{"formula": "β-cobalt(II) sulfate", "xc": "r²SCAN+U shifted to the HSE06 gap", "threshold energy for direct absorption of 1 per micrometer [eV]": 5.04, "calculated absorption onset relative to the band gap [eV]": 0.02, "threshold energy for direct absorption of 10 per micrometer [eV]": 5.65, "α_direct at λ = 589 nm [per μm]": 0.00, "theoretical maximum power conversion efficiency of a 0.5 μm thick solar cell from direct absorption [%]": 0.0}
{"formula": "Ru3MgSi2", "sg": "P4/mmm", "xc": "r2SCAN", "remark": "metallic, and in good metals electrons carry most of the heat", "K/μ": 1.94, "speed of longitudinal sound waves [km/s]": 6.45, "vt [km/s]": 3.57, "average speed of sound [km/s]": 3.97, "TD [K]": 501, "minimum lattice thermal conductivity κ_min [W m⁻¹ K⁻¹]": 1.4}
{"formula": "PuNa2GeSe4", "sg": "P2/m", "xc": "r²SCAN+rVV10", "me* (4° from [10−1]) [m_e]": 15, "me* (5° from [101]) [m_e]": 17, "electron effective mass along b [m_e]": 20}
{"formula": "CrIn2SrBr6", "sg": "P-1", "xc": "r²SCAN+U+rVV10 shifted to the HSE06 gap", "threshold energy for direct absorption of 1 per micrometer [eV]": 4.22, "calculated absorption onset relative to the band gap [eV]": 1.35, "threshold energy for direct absorption of 10 per micrometer [eV]": 5.01, "α_direct at λ = 589 nm [per μm]": 0.00, "theoretical maximum power conversion efficiency of a 0.5 μm thick solar cell from direct absorption [%]": 1.6}